Calculated properties

Task: estimate the DD-PBE0 on HSE06 geometries result for Lu on Hf's site in HfO2 [Pca21] (charge 0, spin 1/2, about C1 symmetry, nucleus: Hf with 7 O at 2.03 to 2.21 Å, 2.18 Å from the atom with the most spin) (remark: a lower, rearranged state exists; the defect's images may have set the spin's place; the electron may be partly the host's own; the isotropic part lacks core polarization).
Answer: isotropic ¹⁷⁷Hf hyperfine coupling a -22.3 MHz and axial ¹⁷⁷Hf hyperfine coupling b (A∥ = a + 2b) 0.70 MHz

Q: What does DFT (r2SCAN) give for Hf on Si's site near the interface of HfO2 on Si(001) (2.7 Å into the Si from interface 2, the lower (001) face of Si against HfO2, at a site bonded to 4 Si) (remark: one site in one model; one charge is only metastable; not converged with the cell's size)?
A: The transition level above valence band of Si (+1/0) is -0.21 eV and the transition level above valence band of Si (0/-1) is 1.04 eV.

Q: What does DFT (PBEsol) give for polar orthorhombic (Pca2_1) Hf0.5Zr0.5O2, Ca on 3.12% of cation sites, compensating O vacancies on 1.56% of O sites, uncompensated O vacancies on 1.56% of O sites (stress-free, one Zr16Hf15CaO62 SQS, monodomain, 1 = long axis, 3 = polarization direction with fluorite as the nonpolar reference) (remark: not checked against measurements)?
A: The piezoelectric constant d33 is -1.8 pm/V, the piezoelectric constant d31 is -1.3 pm/V, the piezoelectric constant d32 is -2.1 pm/V, the piezoelectric constant d15 is -0.1 pm/V, the piezoelectric constant d24 is 10.8 pm/V and the piezoelectric constant d33,f of a clamped film (along c) is -2.91 pm/V.

Task: estimate the one-shot HSE06 on r²SCAN+rVV10 orbitals and geometries result for a free-standing rutile (P42/mnm) TiO2(001) slab with 10 cation layers (2×2 in-plane cell, uptake of 8 HF per face per 84 Å²) (remark: not checked against measurements).
Answer: surface energy (mean of both faces, relative to the crystal and free HF at 0 K) -0.94 J/m² and energy change from the bare film (per HF taken up, negative if favorable) -1.480 eV

Task: estimate the r²SCAN+rVV10 result for the reaction Si-C + H2S → Si-SH + H-C of one molecule with one Si-C bond in H-free a-SiO_xC_y with 9 at.% C (cell composition Si42C10O64) (at one 1.97 Å bond picked for a low product, with the attacked Si bonded to 3 O and 1 C, and the leaving C to 4 Si at angles of 100°, 110° and 111° to the bond, before the molecule comes) (remark: the glass is a bond-switching model).
Answer: Bader charge of the attacked Si 3.12 e and Bader charge of the leaving C -2.72 e

Task: estimate the hybrid DFT (HSE06) result for a Ge dangling bond with two Ge and one Si back-bond near the SiO2/Si0.25Ge0.75(001) interface, the Si0.25Ge0.75 relaxed (0.5 Å into the Si0.25Ge0.75 from interface 2, total charge 0, reaction: Ge• + NH3 → Ge-NH2 + H) (remark: one path at one site in one model; the bonds that change differ from those named; the released atom ends up bonded, not free; an end point may not be fully relaxed; the reactants have a lower arrangement; not checked against measurements).
Answer: energy of the initial state relative to the neutral dangling bond alone and NH3 in the gas 0.05 eV

Task: estimate the r²SCAN on HSE06 geometries result for Ca_Ga-F_i in wurtzite GaN (charge -1, spin 1/2, about C1 symmetry, nucleus: Ga with 4 N at 1.89 to 1.94 Å, 1.89 Å from the atom with the most spin) (remark: the isotropic part lacks core polarization; in a test radical the isotropic part was over 25% off the all-electron value).
Answer: isotropic ⁶⁹Ga hyperfine coupling a -121 MHz and axial ⁶⁹Ga hyperfine coupling b (A∥ = a + 2b) 4.99 MHz

Q: What does r²SCAN-D4//rev-vdW-DF2 give for gaseous ZnC7H16O in the saturated vapor over solid Zn4(OCH2tBu)4(Et)4 (molecular crystal, space group P42/n, Z = 2 in the primitive cell) (remark: the same calculation in rev-vdW-DF2 missed its lab check on differences between like compounds; melting and decomposition are ignored; this method overstates metal-organics' vapor pressures, on average over tenfold; a very soft mode may overstate the entropy and pressure)?
A: The mole fraction (at the temperature where the vapor pressure is 1 Torr) is 0.013.

Q: What does HSE06 on r²SCAN geometries give for an O atom (bonded to 3 In; 1.79 Å from the defect) at interstitial H (charge -1; as a hydroxyl; nearest metals Zn at 2.5 Å, In at 2.6 Å, In at 2.9 Å, In at 2.9 Å and In at 3.0 Å) in non-crystalline In-Zn oxide of metal composition In:Zn = 5:1 (remark: such values missed their lab check; a learned potential made the glass; it may ionize in a larger cell; metals trap two of the electrons, and in HSE06 such forms are almost never as stable as charge +1)?
A: The quadrupole coupling C_Q of ¹⁷O is 4.03 MHz.

Task: estimate the r²SCAN ΔSCF on r²SCAN+rVV10 geometries result for a C atom (in a molecule with no bond to the surface; bonded to N and 3 C; one of 2 alike) of intact adsorbed Mo(NtBu)2(NMe2)2 on β-Si3N4(0001) slab terminated by 6.0 NH2 and 6.0 NH per square nanometer of surface (adsorbate coverage of 0.67 per nm²) (remark: not checked against measurements).
Answer: core-level C 1s binding-energy shift (relative to C bonded to N and 3 C in gaseous Mo(NtBu)2(NMe2)2) -0.37 eV, initial-state part of the C 1s shift (relative to C bonded to N and 3 C in gaseous Mo(NtBu)2(NMe2)2) 0.19 eV and final-state (screening) part of the C 1s shift (relative to C bonded to N and 3 C in gaseous Mo(NtBu)2(NMe2)2) -0.56 eV

Q: What does B3LYP-D4/C-PCM give for the fourth transition state in the aqueous cleavage of the Si-N bond of SiF3-N(SiH3)2 (a cluster model of silicon nitride) by F⁻ (4 further explicit waters, etchant at 1 mol/L, associative path; at this point: Si-N breaks)?
A: The Si-N distance (bond to the leaving group) is 2.726 Å and the magnitude of the imaginary frequency is 68 cm-1.

Q: What does HSE06 on r²SCAN+rVV10 geometries give for layered hexagonal Al0.67Sc0.33N (layers constrained to be planar) co-doped with 8.33% Ti on the cation sublattice and 8.33% C on the anion sublattice (relaxed lattice parameters and positions (zero stress), one Al28Sc16Ti4C4N44 SQS, no configurational averaging) (remark: this method missed its lab check)?
A: The calculated band gap (counting any defect levels) is 1.72 eV.

Task: estimate the rev-vdW-DF2 result for HCOO adsorbed on Ru(10-15) in the presence of 1.8 preadsorbed ethylbenzene molecules per nm² (1.69 nm² cell, PhEt: ethylbenzene) (remark: this method missed its lab check on clean surfaces; the clean surface's cell may differ in width).
Answer: change in adsorption energy from the clean surface (positive if weaker) -0.30 eV

Q: What does r²SCAN+rVV10 give for a gain peak (mostly the O-H stretch of OH bonded to Si) in the infrared difference spectrum (after less before, reacting groups only, field normal to the surface, 20 cm-1 line width) of the step H2O(g) → OH* + H* (at the two atoms of one dimer (bare Si and bare Si)) on clean, 2×1-reconstructed (001) face of silicon (simulation cell of 2.4 nm²) (remark: not checked against measurements; the product may have lower forms)?
A: The infrared intensity gained (per cell, as that of one line of the same height) is 15 km/mol.

Task: estimate the HISS + one-dimensional multiphonon theory with HSE06 coupling result for the point defect Va_Si in tetragonal ZrSiO4 [I41/amd] (N↑ − N↓ equivalent to 0 μB at q = -2 and 1 μB at q = -3, higher-lying local minimum at q = -3) (remark: one charge is never the lowest (negative U); the repulsion is overstated; such values missed their lab check badly, and real capture can be far faster).
Answer: direct multiphonon capture cross-section at 300 K (electron capture at charge -2) 4.8e-22 cm²

Task: estimate the PBEsol ΔSCF on r²SCAN+rVV10 geometries result for a surface Ir atom (bonded to 9 Ir, and to Ge of the adsorbate; level with the adsorbate-free surface's top heavy atom) beside intact adsorbed GeCl4 on clean Ir(111) (adsorbate coverage of 0.98 per nm²) (remark: its lab check passed, but had no case like this; partly dissociated, with a bond stretched by over 18%; at best metastable, as a reacted form is lower).
Answer: core-level Ir 4f7/2 binding energy (from the Fermi level, calibrated to one measured line) 60.53 eV and core-level Ir 4f7/2 binding-energy shift (relative to the substrate's own line) -0.28 eV